crystal & symmetry & system & method & result \\
\hline
orthorhombic Ba₂ZnSb₂ & Ibam, #72 & (010)-oriented surface & r²SCAN+rVV10 & ionization energy 2.98 eV \\
SrAl4 & I4/mmm & (112) surface & r²SCAN & surface energy 0.79 J/m² \\